Simulation summary

compound & case & method & remark & migration barrier from the lowest-energy site to the highest saddle point on the most favorable path through the glass, median across 5 simulation cells [eV] & migration energy E_m including zero-point energy (highest point of the easiest path across the glass, relative to the most stable site, 5-cell median) [eV] \\
\hline
amorphous LaAlO3 network & one Kr atom & r²SCAN+rVV10 & not checked against measurements; a learned potential made the glass; in some cells a lower path may be missing, or the energy may include a settling of the glass, or what the saddle joins is unconfirmed, or the barrier is only a lower bound for its path, or counted from a lower form of the glass & 2.97 & 2.98 \\